Calculated properties

DFT (r2SCAN) gives In2O3 (Ia-3) with I on 2.08% of the O sites (9.5×10²⁰ cm⁻³) (periodic array of neutral dopants, at the undoped r2SCAN lattice, site symmetry 1) (remark: not checked against measurements) a mean nearest-neighbor distance of I of 2.683 Å, a shortest nearest-neighbor distance of I of 2.563 Å, a longest nearest-neighbor distance of I of 2.804 Å, a displacement of I from the lattice site of 0.48 Å and a mean nearest-neighbor distance of the replaced atom in the undoped host of 2.188 Å.